When a pair made of Ca at the Ga position and the H interstitial in beta-gallium oxide (C2/m) (at the Ga site with 6 O neighbors (average distance 2.00 Å), spin moment 1 μB in the +1 charge state and 0 μB in the 0 charge state) is calculated with DD-r²SCAN (remark: the carrier changes its orbital on the way; such barriers missed their lab check, and real ones can be far lower), the classical capture barrier from the configuration-coordinate curves (electron capture at charge +1) is 1.32 eV and the Marcus capture barrier (electron capture at charge +1) is 1.62 eV.

When Ge on La's site in hexagonal La2O3 (P-3m1) (net spin 1 μB at charge 0 and 0 μB at charge -1, in a metastable form at charge 0) is calculated with DD-r²SCAN (remark: one charge is never the lowest (negative U); such barriers missed their lab check, and real ones can be far lower), the classical capture barrier from the configuration-coordinate curves (electron capture at charge 0) is 0.60 eV and the Marcus capture barrier (electron capture at charge 0) is 0.58 eV.

We ran DD-r²SCAN on a pair made of As at a substitutional site and Pt at a substitutional site in diamond cubic silicon (Fd-3m) (μ_tot(q = 0) = 1 μB, μ_tot(q = -1) = 2 μB) (remark: the spin is unsure; from an extrapolated curve; such barriers missed their lab check, and real ones can be far lower) and found that its classical capture barrier from the configuration-coordinate curves (hole capture at charge -1) is 1.19 eV.

We ran HSE06 on a pair made of Ge at the Si position and the Na interstitial in low quartz (silica) (spin-polarized, total moment 0 μB at charge state +1 and 1 μB at charge state 0, not the lowest-energy structure but a metastable one at charge state +1) (remark: one charge is never the lowest (negative U); one vibration describes it poorly; such barriers missed their lab check, and real ones can be far lower) and found that its classical capture barrier from the configuration-coordinate curves (hole capture at charge 0) is 1.93 eV.

We ran HISS on a pair made of Be at the Ga position and Ca at the Ga position in hexagonal gallium nitride (μ_tot(q = 0) = 0 μB, μ_tot(q = -1) = 1 μB) (remark: the carrier changes its orbital on the way; one vibration describes it poorly; such barriers missed their lab check, and real ones can be far lower) and found that its classical capture barrier from the configuration-coordinate curves (hole capture at charge -1) is 0.56 eV.

When a pair made of Mg at the Hf position and an O vacancy defect in monoclinic hafnium oxide (P21/c) (at the O site with 3 Hf neighbors (average distance 2.08 Å), spin moment 1 μB in the +1 charge state and 0 μB in the 0 charge state) is calculated with r2SCAN (remark: one charge is never the lowest (negative U); the host also self-traps holes; from an extrapolated curve; such barriers missed their lab check, and real ones can be far lower), the classical capture barrier from the configuration-coordinate curves (hole capture at charge 0) is 0.22 eV and the Marcus capture barrier (hole capture at charge 0) is 0.24 eV.

We ran HSE06 on a pair made of Mg at the Si position and Ti at the Si position in 4H-silicon carbide (Si_k–Si_k site pair, M(q = -1) = 1 μ_B, M(q = -2) = 0 μ_B) (remark: from an extrapolated curve; such barriers missed their lab check, and real ones can be far lower) and found that its classical capture barrier from the configuration-coordinate curves (hole capture at charge -2) is 0.63 eV.

We ran DD-r²SCAN on a pair made of Si at the Al position and the H interstitial in alpha-alumina (R-3c) (spin-polarized, total moment 1 μB at charge state +1 and 0 μB at charge state 0, not the lowest-energy structure but a metastable one at charge state +1) (remark: one charge is never the lowest (negative U); such barriers missed their lab check, and real ones can be far lower) and found that its classical capture barrier from the configuration-coordinate curves (electron capture at charge +1) is 0.64 eV, its Marcus capture barrier (electron capture at charge +1) is 0.46 eV, its classical capture barrier from the configuration-coordinate curves (hole capture at charge 0) is 1.56 eV and its Marcus capture barrier (hole capture at charge 0) is 0.54 eV.